First-principles data

| crystal | symmetry | method | magnetic moment per atom [μB per atom] |
|---|---|---|---|
| Pb3BiRhIr3O14 | R-3m, rhombohedral | DFT (r2SCAN) | 0.00 |